Calculated properties

Crystal, Space group, Case, Theory, Result, observed
Fe₁₁Ti₅O₂₄, "P1, No. 1", -, r2SCAN+U, density 4.93 g/cm3; ΔE vs. competing phases 18 meV atom⁻¹, -
AgSbN₂, "I4̄2d, No. 122", -, DFT (r2SCAN), formation energy 0.63 eV/atom, -
chalcopyrite CdSiSb₂, -, -, HSE06+D3, calculated minimum direct band gap 1.22 eV; calculated Eg (with SOC) 1.04 eV; density 5.54 g/cm3; ΔE vs. competing phases 105 meV atom⁻¹, -
Mg2AsN3, Cmc21, interstitial Li, "r2SCAN, against HSE06's band edges", donor CTL below the CB minimum 0.53 eV; acceptor energy level EA measured from the top of the valence band 3.58 eV; deepest defect level measured from the nearest band edge 0.53 eV, -
BaMgO₂, "P4/mmm, No. 123", -, DFT (r2SCAN), magnetic moment per atom 0.00 μB/atom, -
HfSeS, "P3m1, No. 156", -, r2SCAN+D4, K0 32 GPa, -
alpha′-Ga₂S₃, "Cc, No. 9", -, "the study of doping limits (r2SCAN, against HSE06's band edges)", n-type dopability limit below the conduction-band minimum (CBM) 0.22 eV; p-type doping limit relative to the valence band maximum 0.25 eV, -
ScHf5, P-62m, -, DFT (r2SCAN), mean atomic volume 22.5 Å^3/atom, -
InGe₂Sb, "I4̄2d, No. 122", (112)-oriented surface, r2SCAN+rVV10, surface formation energy 0.68 J/m², -
Na2CuAs, Cmcm, -, DFT-PBEsol, calculated energy gap 0.57 eV, -
Sr8Ca15TiSb16, Cm, -, HSEsol, magnetic moment per atom 0.05 μB/atom, -
Sr3Nb2O7, I4/mmm, -, DFT (r2SCAN), magnetic moment per atom 0.00 μB/atom, -
calcite-type AlBO₃, "R3̄c, No. 167", "gap: HSE06, wavelength: 193, thickness: 500", "an independent-particle absorption spectrum (r2SCAN, shifted to HSE06's gap)", calculated blueshift of the optical absorption onset from the electronic band gap 0.59 eV; index of refraction at 193 nm 1.85; double refraction for 193 nm light 0.091, -
Mn₂NbS₆, "C2/m, No. 12", -, r2SCAN+rVV10, formation energy -0.88 eV/atom, -
TiRh₄Be₃, "P4/mmm, No. 123", -, DFT (r2SCAN), formation energy -0.77 eV/atom, -
TcFe₈, "Fmmm, No. 69", -, DFT (r2SCAN), maximum local moment m_max 2.82 μB; saturation magnetisation μ_0M_s 0.00 T; magnitude of the spin polarisation P at the Fermi energy 0.00 %; energy of the lowest non-ferromagnetic order relative to the ferromagnetic state -4 meV per magnetic atom, -
Ru₂TaIn, "P4/mmm, No. 123", -, DFT (r2SCAN), K0 222 GPa, -
AsN₉, "P2₁/c, No. 14", -, r2SCAN+rVV10, magnetic moment per atom 0.00 μB/atom, -
Mg₁₆ZrSn₈Ge₇P₃₂, "I4̄, No. 82", (102)-oriented surface, DFT (r2SCAN), surface formation energy 0.83 J/m², -
Bi₇AlGe₆O₂₄, "R3, No. 146", -, r2SCANh, calculated energy gap 4.79 eV, -
K₂Mg₂ZnO₄, "C2/c, No. 15", -, DFT (r2SCAN), mean atomic volume 14.6 Å^3/atom, -
Sc₆Zr₂N, "C2/c, No. 15", (241)-oriented surface, DFT (r2SCAN), work function φ 3.43 eV, -
Sb₃AsTe₆, "P2₁/m, No. 11", -, "the single-layer tool (HSE06, on r2SCAN+D4's structure)", HSE06 band gap of the free-standing monolayer 0.58 eV, -
Ti₃AlC₂ MAX phase, -, spin polarization neglected, DFT (r2SCAN), density 4.25 g/cm3; atomisation energy per atom 6.36 eV/atom; density of states at the Fermi level 0.279 per eV per atom, Ti3AlC2 (P63/mmc): density = 4.24 g/cm³ (ceramic)